Computed values

TASK gives elemental silicon (No. 11) (external pressure of 2 GPa) a calculated minimum direct band gap of 0.632 eV. Experimentally, Si (diamond, Fd-3m) at ambient pressure has a smallest direct gap of 3.45 eV (single crystal, onset of direct transitions).